Ba2AcLaO4I2 (Cm); HSE03; computed E_g: 4.37 eV
IrMoO5 (Amm2, No. 38); MS-B86bl; computed E_g: 0.00 eV
RaBi2O6 (P-31m, No. 162), on the lattice of RaSb2O6; DFT-HSE06; computed E_g: 3.37 eV
Cs2Rb2KCuSb2 (R-3m, No. 166), +2% biaxial strain in the (10-10) plane, other dimensions held; DFT-r2SCAN; computed E_g: 1.05 eV
wurtzite gallium arsenide, +3% biaxial strain in the (11-20) plane, other dimensions held; DFT-HSE06; computed E_g: 0.69 eV; vs measured: unstrained GaAs (F-43m): band gap 1.42 eV (300 K, bulk)
Sr2CrTaO6 (P4/mbm, No. 127); LDA+U (remark: not the ground state); computed E_g: 1.32 eV
AlPS2Se2 (P1, No. 1); DFT-HSE06; computed E_g: 2.81 eV
K2CP2 (C2/m, No. 12); DFT-HSE06; computed E_g: 2.27 eV
Hf2CN4 (P-3m1, No. 164), +1% biaxial strain in the (0001) plane; SCAN+rVV10; computed E_g: 2.77 eV
CdGeCl6 (R-3, No. 148); mBEEF; computed E_g: 2.01 eV
Hf3Br2Cl4 (P3m1, No. 156); GW (G0W0 from HSE06); computed E_g: 1.44 eV
germane (GeH4) (Pmma, No. 51); DFT-HSE06; computed E_g: 0.00 eV
ordered PbHgS1.5Te0.5 (R3m, No. 160); MS1; computed E_g: 0.44 eV
C10H5Cl2NO2 (P-1, No. 2); r2SCAN+D3(BJ); computed E_g: 3.00 eV
SrPbHf2O6 (Imm2, No. 44), +1.5% biaxial strain in the (100) plane; DFT-r2SCAN; computed E_g: 3.96 eV
Na2Hg2CaBi2 (R-3m), -1% biaxial strain in the (0001) plane; DFT-HSE06; computed E_g: 0.00 eV
Pt3PdS8 (R-3m, No. 166); rev-vdW-DF2; computed E_g: 0.35 eV
Ga2GeN (P6_3/mmc, No. 194), at 3 GPa; LDA (VWN); computed E_g: 0.00 eV
AuCuBi2O2S2 (P-4m2, No. 115); evGW0@r2SCAN; computed E_g: 0.87 eV
Pb2SnS3 (Pmmn, No. 59), -0.5% biaxial strain in the (001) plane; GW (G0W0 from r2SCAN); computed E_g: 1.18 eV
HfPtTe4 (P2/m, No. 10), on the lattice of TiPtTe4; HSE06+D3(BJ); computed E_g: 0.00 eV
hexagonal-diamond germanium; rSCAN (remark: doubtful: the gap is so narrow that the bands may be crossed or inverted); computed E_g: 0.07 eV
La6InSn2 (P-62m, No. 189); DFT-HSE06; computed E_g: 0.00 eV
Mg4TaAg5 (P4/mmm); DFT (LDA); computed E_g: 0.00 eV